clean Al(111) surface, recoil ejection of Al from the surface, kick 25° from the outward normal at a random open azimuth to the Al atom, which has 9 Al-Al bonds to the surface and is outermost, 0.83 nm² cell at 0 K, one trajectory after a recoil of 5.38 eV
functional: r2SCAN molecular dynamics
Al kinetic energy perpendicular to the surface at 75.45 fs: 1.51 eV
Al kinetic energy perpendicular to the surface at 92.78 fs: 1.00 eV
Al kinetic energy perpendicular to the surface at 115.39 fs: 0.65 eV
Al kinetic energy perpendicular to the surface at 140.2 fs: 0.47 eV